Computed values

When the As2 Ca2 O7(111) surface (Fd-3m) is calculated with r²SCAN, the γ_surf is 1.32 J/m2.
We ran r²SCAN on Cr4 Fe1 O8 Zn1 (F-43m) (remark: the magnetic order is undecided) and found that its largest atomic magnetic moment is 3.23 μ_B and its μ_0M_s is 0.16 T.
When Y2Hf2O7 pyrochlore is calculated with r²SCAN+rVV10, the E_f is -3.89 eV/atom.
When Nb1 Ni1 O3 (P-1) is calculated with r²SCAN+rVV10, the magnetic moment is 0.00 μB per atom.